Calculations on Y32Si45 (Cmm2) (no spin) with DFT-r2SCAN yield a formation energy of -0.77 eV/atom.

Calculations on GaMg3Pt4 (No. 146) with DFT-r2SCAN yield a calculated band gap of 0.00 eV.

Calculations on AgCs2Se4Ta (No. 70) with DFT-r2SCAN yield a density of 4.98 g/cm³, an energy above competing phases of -14 meV/atom and a cohesive energy of 3.94 eV/atom.

Calculations on Mg2Pd5Y (No. 139) with DFT-r2SCAN yield a magnetic moment of 0.00 μB/atom.

With the study of doping limits (r2SCAN, against HSE06's band edges), we obtain for AsNdOZn (No. 166) a p-type doping limit above the valence-band top of -0.97 eV, a n-type doping limit below the conduction-band bottom of 0.59 eV and a lower doping limit of -0.97 eV.

With DFT-r2SCAN, we obtain for interstitial Li in Zn2Sn2As3N (C2) a binding energy of one added Li atom of 0.28 eV, a voltage for one added Li atom of 0.28 V, a volume that one added Li atom takes up of 11.6 Å³ and a change of the cell's net moment with one Li atom added of 0.00 μB.

With DFT-r2SCAN, we obtain for the (011) surface plane of BiMoO4 (No. 33) a surface energy of 0.58 J/m2.

With r2SCANh, we obtain for Be16Si15CAs16P16 (P1) a calculated band gap with spin-orbit coupling of 1.71 eV, a density of 3.39 g/cm³ and an energy above competing phases of 47 meV/atom.

Calculations on Ga2N4TiZn (No. 121) with r2SCAN+rVV10 yield a bulk modulus of 189 GPa.

Calculations on Ir4LuTh (No. 216) with DFT-r2SCAN yield a formation energy of -0.86 eV/atom.

With a search for surface states (r2SCAN+rVV10), we obtain for Ca3Hg2Se5 (No. 119) a calculated semilocal surface band gap of 1.03 eV.

Calculations on TmNiIr (Imma) with DFT-r2SCAN yield a formation energy of -0.77 eV/atom.

Calculations on the (110) surface of MgCdZn2S4 (I-42m) with r2SCAN+rVV10 (remark: from the mean of two faces 0.5 eV apart) yield a semilocal electron affinity of 3.85 eV and a semilocal ionisation energy of 6.45 eV.

Calculations on Ag16Cd7O32Si8Tc (No. 1) with HSEsol yield a formation energy of -1.38 eV/atom.

Calculations on Al2GeMgN4 (No. 31) with DFT-r2SCAN yield a density of 3.89 g/cm³, an energy above competing phases of 5 meV/atom and a cohesive energy of 5.17 eV/atom.

With DFT-r2SCAN, we obtain for CaGa3LaO7 (No. 4) an electronic permittivity by r2SCAN of 3.45.

With DFT-HSE06, we obtain for Cd2OSe (No. 122) a formation energy of -0.83 eV/atom.

Calculations on a neutral Pt vacancy in half-Heusler TiPtGe (F-43m) (Pt-rich) with DFT-r2SCAN yield a formation energy of 3.37 eV.

Calculations on CuHg2AlSe4 (I-4) with DFT-r2SCAN yield a volume of 25.2 Å³/atom.

With r2SCAN+rVV10, we obtain for ZrNiSi (Pnma) a magnetic moment of 0.00 μB/atom.

Calculations on Cd11Zn4TaTe16 (Cm) with DFT-HSE06 yield a calculated band gap of 0.21 eV.

With r2SCAN+rVV10, we obtain for the (011) surface plane of Ag2HgSe2 (No. 14) an ionization potential of 5.47 eV.

With DFT-r2SCAN, we obtain for Ba4LiO12Sb3 (No. 229) a magnetic moment of 0.00 μB/atom.

With DFT-r2SCAN, we obtain for AsLiSr (No. 62) a bulk modulus of 42 GPa.

With G₀W₀@r2SCAN (with r2SCAN's spin-orbit coupling added), we obtain for F5O2Sb3 (No. 13) a calculated least direct gap by G0W0 with spin-orbit coupling of 6.07 eV and a calculated excess of the least direct gap over the band gap by G0W0 with spin-orbit coupling of 0.01 eV.

Calculations on In7La3Pt4 (No. 12) with r2SCAN+rVV10 yield a bulk modulus of 98 GPa.

With DFT-r2SCAN, we obtain for Pd2ScZn (No. 139) a density of 8.60 g/cm³, an energy above competing phases of -11 meV/atom, a cohesive energy of 4.23 eV/atom and a states at Fermi level of 0.37 per eV per atom.

With DFT-r2SCAN, we obtain for the (001) surface of Sc3Mn2Ga6 (Pnma) a surface energy of 1.35 J/m2.

Calculations on the (010) surface of Ca2AuGa5 (Cmcm) with DFT-r2SCAN (remark: on (010), next to Ca and Ga) yield a barrier to splitting adsorbed H2 in r2SCAN of 0.61 eV, a barrier to splitting gaseous H2 in r2SCAN of 0.488 eV, an energy of H2's fragments side by side in r2SCAN of 0.03 eV and a transition-state energy for splitting H2 in r2SCAN of 0.49 eV.

With DFT-r2SCAN, we obtain for La2O (No. 164) a largest atomic moment of 0.09 μB, a magnetisation of 0.00 T and a size of the spin polarisation at Fermi level of 0.00 %.

Calculations on InNi2Sc6 (No. 71) with DFT-r2SCAN yield an elongation of the equilibrium shape of 1.03, a flatness of the equilibrium shape of 1.036, a share of the equilibrium shape on its main form of face of 15 %, a mean surface energy of the equilibrium shape of 1.44 J/m², a formation energy of a 5 nm particle of -0.166 eV per atom and a sphericity of the equilibrium shape of 0.98.

Calculations on the (010) surface plane of CPbZr3 (No. 63) with r2SCAN+rVV10 yield a work function of 4.40 eV.